Compound	Case	Method	Remark	Result
amorphous InGaZnO4	O atom (neighbours Ga at 1.90 Å (which has 5 O), Zn at 2.03 Å (5 O), In at 2.08 Å (4 O); 2.6 Å from the defect) at an O vacancy holding one H (charge +1; as H on metal; the missing O was bonded to 2 In, 1 Ga and 1 Zn; nearest metals In at 2.0 Å, Zn at 2.1 Å, Ga at 2.2 Å, In at 2.8 Å and Zn at 3.2 Å)	DFT (r2SCAN)	not checked against measurements; a learned potential made the glass; without the cell's charged background, about 0.2 eV higher per unit of positive charge; with the core hole its sign may differ	O 1s BE shift (initial state only) vs. mean O BE of the defect-free film -0.01 eV; O 1s binding energy shift without final-state effects, relative to the same atom in the absence of the defect 0.59 eV
amorphous indium gallium zinc oxide with an atomic ratio of In:Ga:Zn = 1:3:2	O atom (bonded to 1 In and 2 Ga; 2.45 Å from the defect) at an O vacancy holding one H (charge -1; as H on metal; the missing O was bonded to 2 In and 1 Ga; nearest metals Ga at 1.8 Å, In at 1.8 Å, In at 2.0 Å, Ga at 3.2 Å and Ga at 3.2 Å)	DFT (r2SCAN)	not checked against measurements; a learned potential made the glass; it may ionize in a larger cell; metals trap two of the electrons, and in HSE06 such forms are almost never as stable as charge +1; without the cell's charged background, about 0.2 eV higher per unit of positive charge; with the core hole its sign may differ	O 1s BE shift (initial state only) vs. mean O BE of the defect-free film 0.29 eV; O 1s binding energy shift without final-state effects, relative to the same atom in the absence of the defect 0.23 eV
amorphous indium gallium zinc oxide with an atomic ratio of In:Ga:Zn = 2:3:1	O atom (bonded to 3 Ga; 3.70 Å from the defect) at an O vacancy (charge 0; the missing O was bonded to 1 In and 2 Ga; nearest metals In at 1.4 Å, Ga at 2.0 Å, Ga at 2.5 Å, Zn at 3.5 Å and Ga at 3.5 Å)	DFT (r2SCAN)	not checked against measurements; a learned potential made the glass; with the core hole its sign may differ	O 1s BE shift (initial state only) vs. mean O BE of the defect-free film -0.83 eV; O 1s binding energy shift without final-state effects, relative to the same atom in the absence of the defect 0.01 eV
amorphous In-Ga oxide (In:Ga = 1:2)	O atom (bonded to 3 Ga; 2.46 Å from the defect) at an O vacancy (charge 0; the missing O was bonded to 2 In and 2 Ga; nearest metals Ga at 1.8 Å, In at 1.8 Å, Ga at 2.2 Å, In at 2.8 Å and Ga at 3.5 Å)	DFT (r2SCAN)	not checked against measurements; a learned potential made the glass; includes a lasting rearrangement of the glass; with the core hole its sign may differ	O 1s BE shift (initial state only) vs. mean O BE of the defect-free film -0.03 eV; O 1s binding energy shift without final-state effects, relative to the same atom in the absence of the defect -0.29 eV
amorphous indium gallium zinc oxide with an atomic ratio of In:Ga:Zn = 10:1:1	O atom (neighbours In at 2.07 Å (which has 5 O), In at 2.14 Å (6 O), In at 2.15 Å (5 O), In at 2.19 Å (6 O)), defect-free, quenched sample 1	DFT (r2SCAN)	not checked against measurements; a learned potential made the glass	O 1s BE shift (initial state only) vs. mean O BE of the defect-free film -0.18 eV
amorphous indium gallium zinc oxide with an atomic ratio of In:Ga:Zn = 5:1:6	O atom (neighbours Zn at 1.96 Å (which has 4 O), Zn at 1.99 Å (4 O), In at 2.05 Å (5 O); 3.53 Å from the defect) at an O vacancy (charge 0; the missing O was bonded to 2 In and 1 Ga; nearest metals Ga at 1.5 Å, In at 1.8 Å, Zn at 3.2 Å, In at 3.3 Å and Zn at 3.4 Å)	DFT (r2SCAN)	not checked against measurements; a learned potential made the glass; includes a lasting rearrangement of the glass; with the core hole its sign may differ	O 1s BE shift (initial state only) vs. mean O BE of the defect-free film -0.32 eV; O 1s binding energy shift without final-state effects, relative to the same atom in the absence of the defect -0.61 eV
amorphous indium gallium zinc oxide with an atomic ratio of In:Ga:Zn = 1:1:2	O atom (bonded to 1 Ga and 2 Zn; 3.29 Å from the defect) at an O vacancy holding one H (charge +1; as H on metal; the missing O was bonded to 2 In and 2 Zn; nearest metals In at 1.9 Å, Zn at 2.5 Å, In at 2.6 Å, Zn at 3.0 Å and Zn at 3.4 Å)	DFT (r2SCAN)	not checked against measurements; a learned potential made the glass; without the cell's charged background, about 0.2 eV higher per unit of positive charge; with the core hole its sign may differ	O 1s BE shift (initial state only) vs. mean O BE of the defect-free film -0.35 eV; O 1s binding energy shift without final-state effects, relative to the same atom in the absence of the defect -0.07 eV
amorphous indium gallium zinc oxide with an atomic ratio of In:Ga:Zn = 2:1:1	O atom (bonded to 3 In; 3.22 Å from the defect) at interstitial H (charge -1; as a hydroxyl; nearest metals In at 2.5 Å, In at 2.7 Å, Zn at 2.7 Å, In at 2.8 Å and Ga at 3.0 Å)	DFT (r2SCAN)	not checked against measurements; a learned potential made the glass; metals trap two of the electrons, and in HSE06 such forms are almost never as stable as charge +1; includes a lasting rearrangement of the glass; without the cell's charged background, about 0.2 eV higher per unit of positive charge; with the core hole its sign may differ	O 1s BE shift (initial state only) vs. mean O BE of the defect-free film -0.04 eV; O 1s binding energy shift without final-state effects, relative to the same atom in the absence of the defect -0.07 eV
amorphous InZnO_x (In/Zn = 1/3)	O atom (bonded to 2 In and 3 Zn; 2.82 Å from the defect) at interstitial H (charge -1; as H on metal; nearest metals Zn at 1.8 Å, Zn at 1.9 Å, In at 2.1 Å, Zn at 2.9 Å and Zn at 3.0 Å)	DFT (r2SCAN)	not checked against measurements; a learned potential made the glass; usually not the lowest form at this charge; without the cell's charged background, about 0.2 eV higher per unit of positive charge; with the core hole its sign may differ	O 1s BE shift (initial state only) vs. mean O BE of the defect-free film 0.23 eV; O 1s binding energy shift without final-state effects, relative to the same atom in the absence of the defect -0.02 eV
amorphous InZnO_x (In/Zn = 2/1)	O atom (bonded to 4 In; 3.14 Å from the defect) at interstitial H (charge -1; as H on metal; nearest metals In at 1.8 Å, In at 2.1 Å, In at 2.7 Å, Zn at 3.1 Å and Zn at 3.4 Å)	DFT (r2SCAN)	not checked against measurements; a learned potential made the glass; usually not the lowest form at this charge; without the cell's charged background, about 0.2 eV higher per unit of positive charge; with the core hole its sign may differ	O 1s BE shift (initial state only) vs. mean O BE of the defect-free film 0.72 eV; O 1s binding energy shift without final-state effects, relative to the same atom in the absence of the defect -0.02 eV
amorphous GaZnO_x (Ga/Zn = 1/2)	O atom (bonded to 1 Ga and 2 Zn; to 1 Ga and 3 Zn without the defect; 3.39 Å from the defect) at an O vacancy holding one H (charge -1; as H on metal; the missing O was bonded to 1 Ga and 3 Zn; nearest metals Zn at 1.5 Å, Zn at 1.6 Å, Zn at 1.8 Å, Zn at 2.0 Å and Zn at 3.3 Å)	DFT (r2SCAN)	not checked against measurements; a learned potential made the glass; metals trap two of the electrons, and in HSE06 such forms are almost never as stable as charge +1; without the cell's charged background, about 0.2 eV higher per unit of positive charge; with the core hole its sign may differ	O 1s BE shift (initial state only) vs. mean O BE of the defect-free film -0.33 eV; O 1s binding energy shift without final-state effects, relative to the same atom in the absence of the defect -0.56 eV
amorphous indium gallium zinc oxide with an atomic ratio of In:Ga:Zn = 1:3:6	O atom (bonded to 1 In and 2 Ga; 2.81 Å from the defect) at interstitial H (charge -1; as a hydroxyl; nearest metals Zn at 2.4 Å, Zn at 2.4 Å, Zn at 2.6 Å, Ga at 2.7 Å and Ga at 2.8 Å)	DFT (r2SCAN)	not checked against measurements; a learned potential made the glass; metals trap two of the electrons, and in HSE06 such forms are almost never as stable as charge +1; includes a lasting rearrangement of the glass; without the cell's charged background, about 0.2 eV higher per unit of positive charge; with the core hole its sign may differ	O 1s BE shift (initial state only) vs. mean O BE of the defect-free film 0.39 eV; O 1s binding energy shift without final-state effects, relative to the same atom in the absence of the defect -0.16 eV